With r²SCAN, we obtain for an O atom (bonded to 3 In and 1 Zn; 3.05 Å from the defect) at an O vacancy holding one H (charge -1; as H on metal; the missing O was bonded to 3 In and 1 Ga; nearest metals In at 1.6 Å, In at 1.7 Å, In at 2.5 Å, In at 3.3 Å and In at 3.4 Å) in amorphous phase of In-Ga-Zn-O with 4:1:1 cation stoichiometry (remark: not checked against measurements; a learned potential made the glass; it may ionize in a larger cell; metals trap two of the electrons, and in HSE06 such forms are almost never as stable as charge +1; without the cell's charged background, about 0.2 eV higher per unit of positive charge; with the core hole its sign may differ) an O 1s binding energy shift in the initial-state approximation, relative to the O mean in the pristine film of -0.17 eV and a ΔEB(O 1s, initial state) with respect to the same site in the defect-free cell of -0.32 eV.
With r2SCAN+rVV10, we obtain for N-doped anatase TiO₂ with 1 N on the O sublattice and 1 H at interstitial sites per 16 f.u. (Pm-symmetry configuration, lowest in energy of those found, stress σ = 0) (remark: not checked against measurements) an avg. bond distance for Ti of 1.948 Å, an effective coordination number (ECN) of titanium of 5.9, an avg. bond distance for H of 1.026 Å and an effective coordination number (ECN) of hydrogen of 1.
Calculations on cyclo[CH2CH2CH2CH2CH2CH] adsorbed on Al-terminated γ-TiAl(110) with r2SCAN+rVV10//rev-vdW-DF2 (remark: the same calculation in rev-vdW-DF2 missed its lab check; the slab's lower magnetic state isn't used) yield a formation energy referenced to gas-phase CH₄ and H₂ of 4.84 eV.
Calculations on Cu substituting for one Ru atom at a depth of 4.2 Å in Al/Ru-terminated RuAl(110) with rev-vdW-DF2 yield a vertical position of Cu above the clean surface's outermost atoms of -4.21 Å, a distance of Cu from the ideal lattice position of 0.01 Å, a d_min(Cu–Al) of 2.63 Å, a d_min(Cu–Ru) of 2.92 Å, an AIM atomic charge q_Cu of -0.71 e and a largest host-lattice atomic displacement u_max of 0.06 Å.
With scalar-relativistic r2SCAN, we obtain for a two-atom system of uncharged Ar and Au in free space (most stable electronic state found) an energy difference ΔE between the second-lowest and lowest electronic configurations found at a separation of 0.3 Å of 0.47 eV, an energy difference ΔE between the second-lowest and lowest electronic configurations found at a separation of 0.35 Å of 0.13 eV, an energy difference ΔE between the second-lowest and lowest electronic configurations found at a separation of 0.4 Å of 0.16 eV, an energy difference ΔE between the second-lowest and lowest electronic configurations found at a separation of 0.45 Å of 0.97 eV, an energy difference ΔE between the second-lowest and lowest electronic configurations found at a separation of 0.5 Å of 0.75 eV and an energy difference ΔE between the second-lowest and lowest electronic configurations found at a separation of 0.6 Å of 0.05 eV.
With r²SCAN, we obtain for an O atom (bonded to 1 In and 2 Zn; to 1 In and 3 Zn without the defect; 3.33 Å from the defect) at an O vacancy (charge 0; the missing O was bonded to 1 In and 2 Zn; nearest metals In at 1.2 Å, Zn at 2.3 Å, Zn at 2.4 Å, In at 3.0 Å and Zn at 3.1 Å) in amorphous phase of In-Ga-Zn-O with 2:1:3 cation stoichiometry (remark: not checked against measurements; a learned potential made the glass; includes a lasting rearrangement of the glass; with the core hole its sign may differ) an O 1s binding energy shift in the initial-state approximation, relative to the O mean in the pristine film of -0.55 eV and a ΔEB(O 1s, initial state) with respect to the same site in the defect-free cell of 0.47 eV.
Calculations on the gas-phase reaction AlHMe2 + NH3 → AlMe2(NH2) + H2 with transition-state theory on CCSD(T)//PBE0-D3(BJ) (remark: not checked against measurements; the barrier from the reactants' complex may be much higher) yield a log10 of the pseudo-first-order rate constant in s⁻¹ at 100 Pa of co-reactant and 200 °C of 1.4, a log10 of the pseudo-first-order rate constant in s⁻¹ at 100 Pa of co-reactant and 300 °C of 1.7 and a log10 of the pseudo-first-order rate constant in s⁻¹ at 100 Pa of co-reactant and 400 °C of 1.8.
With HSE, we obtain for an interstitial O2 molecule in amorphous Ga-Zn oxide (Ga:Zn = 1:5) (at a site beside a void where it rests at charge 0 as a triplet O2 molecule, with O bonded to Zn at 2.29 Å, and O bonded to Zn at 2.44 Å, Fermi level at the conduction band minimum, against O2 gas) (remark: a learned potential made the glass; not checked against measurements, and a related check on crystals missed; without dispersion; one site in one model) a defect formation energy, q = 0 of 1.34 eV and a defect formation energy, q = -1 of 0.48 eV.
Calculations on a P dopant on an In site (P_In) in IGZO (R3m, #160) (modeled as ordered, charge state q = +2) with GGA-PBEsol (remark: its small supercell probably lowers the symmetry) yield a distance between P and its 2 nearest O neighbours of 1.78 Å, a P–O bond-stretching stiffness for each of the 2 O atoms closest to P of 1.6 eV/Å², a P–O distance (3rd to 4th nearest O atoms) of 1.79 Å, a P–O stretching force constant for the 3rd to 4th nearest O atoms of 1.3 eV/Å², a P–O distance (5th nearest O atom) of 1.80 Å and a P–O stretching force constant for the 5th nearest O atom of 0.8 eV/Å².
With ωB97M-V//r2SCAN+rVV10, we obtain for the reaction MgCl2* + NH3(g) → MgCl2(NH3)* at a top Mg atom (originally bonded to 5 O) on clean MgO(100) (simulation cell with a 1.41 nm² cross-section parallel to the surface) (remark: not checked against measurements; a state may be metastable) a reaction energy for uptake of the ligand of -0.85 eV.
Calculations on a neighbouring pair of Se vacancies, one in the top and one in the bottom Se sublayer, in free-standing monolayer 1T-HfSe₂ with HSE (remark: depends on the cell's size; not checked against measurements) yield an Eb (neutral pair from neutral constituents, positive means attraction) of -0.46 eV.
With ωB97M-V/SMD//B3LYP-D4, we obtain for aqueous Si-Si bond oxidation by H₂O₂ with added HF in the SiH₂(SiH₃)-SiH₃ cluster used to model silicon (3 extra waters included explicitly, relative to the preassociated etchant at 1 M, single-step oxidation path) (remark: this method missed its lab check; the change with temperature is unreliable) a maximum Gibbs energy rise from the reactants or any minimum to a later transition state at 80 °C of 139.2 kJ mol⁻¹ and a log10 of the per-bond transition state theory rate in s⁻¹ at 80 °C with 1 M preformed etchant complex of -7.7.